crystal & symmetry & system & method & remark & result \\
\hline
H interstitial in amorphous Ga-Sn-Zn-O (Ga:Sn:Zn = 1:2:4) & - & site average & DD-PBE0 & a learned potential made the glass; not checked against measurements & (+/-) charge transition level below the CBM 0.03 eV; E_CBM − ε(+1/-1), with any energy-lowering hop made in each charge state 0.03 eV; depth of the (+1/-1) level below the conduction band edge with only the hydride included in charge state -1 -0.49 eV \\
monoclinic HfO₂ & P2₁/c & sulfur–tungsten complex (S_O–W_Hf), charge 0, spin 1, on the O site with 3 Hf at a mean 2.08 Å, about C1 symmetry, nucleus: W with 6 O at 2.07 to 2.18 Å and 1 S at 2.28 Å, part of the defect and with the most spin & HSE & transition-metal guests' couplings missed their lab check; the orbital term is left out, and may be large; the isotropic part lacks core polarization; in a test radical the isotropic part was over 25% off the all-electron value & anisotropic ¹⁸³W hyperfine coupling constant b (A∥ = a + 2b) 10.1 MHz \\
iridium silicide IrSi & Pnma & I bound to the Ir vacancy, iodine with 6 Si and 4 Ir in its coordination shell & RPBE on rescaled r2SCAN geometries & not checked against measurements; the lowest interstitial has a host atom off its site, which may take a high barrier to reach; the small cell strains the interstitial, raising its energy & interstitial I–vacancy binding energy without zero-point correction (positive = attractive) 2.16 eV; vacancy trap binding energy for the iodine interstitial (attraction positive, r2SCAN ZPVE included) 2.16 eV \\
acetylacetonate complex Ir(acac)(CO)₂* splitting into Ir(acac)(CO)* and CO* on Ir(211) precovered to 5.5 H per nm² & - & 1.82 nm² cell, acac: acetylacetonate & rev-vdW-DF2 & this method missed its lab check on clean surfaces' barriers & energy of the activated complex relative to the reactant in the gas phase -2.86 eV; ETS(covered) − ETS(clean), both relative to the gas phase 1.48 eV \\
In-Ga-O in the amorphous phase (In:Ga at. ratio 3:1) & - & In atom (neighbours O at 2.03, 2.05, 2.15 and 2.21 Å; nearest metal Ga at 3.12 Å; 2.26 Å from the defect) at an O vacancy (charge +1; the missing O was bonded to 2 In and 1 Ga; nearest metals Ga at 1.7 Å, In at 2.3 Å, In at 2.4 Å, In at 3.1 Å and Ga at 3.5 Å) & HSE06 on r2SCAN geometries & a learned potential made the glass; this form is never the stable one in HSE06 & l = 0 component of the spin population in the atom's PAW augmentation sphere 0.002 electrons; p-projected spin density integrated over the atomic PAW sphere 0.004 electrons; atomic d spin population ρd within the PAW radius 0.008 electrons \\
non-crystalline Ga₂O₃ & - & O atom (bonded to 3 Ga at 1.86 to 1.90 Å) (the 2nd highest in coupling of 4 such), quenched, defect-free, sample ID 7 & r2SCAN with semicore states & such values missed their lab check; a learned potential made the glass & NQCC C_Q for ¹⁷O 6.04 MHz \\
In-Ga-O in the amorphous phase (In:Ga at. ratio 2:1) & - & In atom (bonded to 5 O; to 7 O without the defect; 2.70 Å from the defect) at an O vacancy (charge +2; the missing O was bonded to 1 In and 2 Ga; nearest metals Ga at 2.6 Å, In at 2.7 Å, In at 2.9 Å, Ga at 2.9 Å and Ga at 3.5 Å) & HSE06 on r2SCAN geometries & such values missed their lab check, which had only other elements; a learned potential made the glass; includes a lasting rearrangement of the glass & ¹¹⁵In NQCC (C_Q) 267 MHz \\
amorphous W₃₆Si₁₄N₅₀ with one W atom replaced by Sb & - & site average & r²SCAN & not checked against measurements; a learned potential made the glass; only 1 site gave a value; sites were chosen for an easy hop of the host's atom & attractive interaction energy with a neighbouring W vacancy (negative if repulsive) 0.77 eV; vacancy-mechanism activation energy referenced to W self-diffusion, ΔEm − Eb with Eb positive for attraction -0.55 eV \\
Co-Al compound CoAl & Pm3̄m & stretched along [111] with all other stress components relaxed to a constant 2 GPa hydrostatic tension, stress and strain in excess of their hydrostatic values & r²SCAN & run without spin, though a magnetic state lies lower at the highest stress & enthalpy change ΔH at a tensile strain of 1% 1.2 meV per atom; enthalpy change ΔH at a tensile strain of 2.5% 7.5 meV per atom; enthalpy change ΔH at a tensile strain of 5% 28.0 meV per atom; enthalpy change ΔH at a tensile strain of 7.5% 58.6 meV per atom; enthalpy change ΔH at a tensile strain of 10% 96.7 meV per atom; enthalpy change ΔH at a tensile strain of 12.5% 140.2 meV per atom \\
tungsten carbide W₂C & P3̄1m & chromium interstitial (Crᵢ) & r²SCAN & not checked against measurements & Cr defect formation energy (reference: elemental bulk Cr) 4.33 eV \\
titanium carbide TiC & Fm3̄m & osmium-on-carbon substitution (Os_C) & PBEsol on r2SCAN geometries & not checked against measurements & defect formation energy of dissolved Os, carbon chemical potential from diamond, Os from its bulk 7.01 eV \\
In-Ga-O in the amorphous phase (In:Ga at. ratio 1:2) & - & Ga atom (bonded to 4 O; 3.76 Å from the defect) at an O vacancy (charge +2; the missing O was bonded to 3 Ga; nearest metals Ga at 2.2 Å, Ga at 2.6 Å, Ga at 2.6 Å, Ga at 3.1 Å and Ga at 3.2 Å) & r²SCAN & not checked against measurements; a learned potential made the glass; includes a lasting rearrangement of the glass; without the cell's charged background, about 0.2 eV higher per unit of positive charge; with the core hole its sign may differ & initial-state gallium 1s core-electron binding energy minus its mean value in the film without defects -0.03 eV; initial-state chemical shift of the Ga 1s XPS binding energy from the same atom's defect-free value 0.23 eV \\